gaseous Co(CO)(NO)(PMe3), name: carbonyl(nitrosyl)(trimethylphosphine)cobalt | ωB97M-V//ωB97X-D3(BJ) (remark: spin-contaminated) | Co 3d character of the orbital vacated on vertical ionization 86 % | RMS radius of the orbital vacated by vertical ionization 1.1 Å